Calculated properties

At the DFT (r2SCAN) level, Ca4Rh3Cu3Ga2 in R-3m shows a volumetric mass density of 6.20 g/cc, an E<sub>coh</sub> of 3.93 eV per atom and a DOS(E<sub>F</sub>) of 0.383 per eV per atom.